Calculated properties

[r2SCAN+rVV10] tetragonal Sr2Rh3AuBi4 (P-4m2): imaginary part of the interband dielectric function at 0.5 eV = 56, imaginary part of the interband dielectric function at 0.75 eV = 44, imaginary part of the interband dielectric function at 1 eV = 30, imaginary part of the interband dielectric function at 1.25 eV = 22, imaginary part of the interband dielectric function at 1.5 eV = 16, imaginary part of the interband dielectric function at 2 eV = 11
[r²SCAN] orthorhombic Ba8PtAu3 (C222): Drude plasma energy ħΩ_p = 2.02 eV, rms electron group velocity at E_F = 3.26 ×10⁵ m/s, ρ_0λ product = 41.3 ×10⁻¹⁶ Ω m², minimum plasma frequency = 1.97 eV, ħω_p (max) = 2.10 eV, resistivity × MFP along the best axis = 40.1 ×10⁻¹⁶ Ω m²
[r²SCAN] rhombohedral LiPb2InO6 (R3): conduction-band density-of-states effective mass = 0.26 mₑ, 300 K effective density of conduction-band states N_C = 3.4e+18 per cm³, energy separation between the two lowest conduction bands = 3.49 eV, valence-band hole effective mass = 4.3 mₑ, valence band DOS mass = 14 mₑ, effective density of states in the valence band at 300 K = 1.3e+21 per cm³
[r²SCAN] TmPdSn (P-62m): bare conduction-electron plasma energy E_p = 3.31 eV, minimum Drude plasma frequency over polarization directions = 2.73 eV, lowest volume plasmon energy E_p = 14.31 eV, LSPR quality factor −ε′/ε″ (λ = 633 nm) = 0.15, solar absorptance at zero transmittance = 46 %, luminous transmittance of a 10 nm thick film = 29 %
[r²SCAN] monoclinic SrOsO5 (Cc): V/N = 14.4 A^3/atom
[r2SCAN + spin-orbit coupling] tetragonal Tl3SbBr6 (P42/m): spin splitting of the valence band = 0.00 meV, VB spin-splitting coefficient α = 0.00 eV Å, magnitude of the conduction-band spin splitting = 0.00 meV, spin-splitting coefficient α_CB = 0.00 eV Å
[r²SCAN] hexagonal Ca3PtSn5 (P-62m): volume-normalized absorption cross section of a small nanosphere in water (400–700 nm) = 15 μm²/μm³, volume-normalized absorption cross section of a small nanosphere in water (700–1350 nm) = 5.1 μm²/μm³
[r²SCAN] cubic Sc2PdGe (Fm-3m): enthalpy of formation = -0.85 eV/atom